Computed values

When a single Co adatom on Cu(111) with a quarter monolayer of N is calculated with r²SCAN+rVV10 (remark: the adatom is metastable, as it's lower once it enters or rearranges the surface; functionals disagree on its spin; the added element's arrangement is assumed), the distance to the closest N atom at the energetically most favorable site is 1.79 angstrom, the adatom height at the lowest-energy site, relative to the outermost atom of the clean surface is 0.75 angstrom, the Bader charge at the most stable site is 0.89 e and the magnitude of the Hirshfeld atomic spin population N↑ − N↓ of the adatom at the minimum-energy site is 2.18 μB.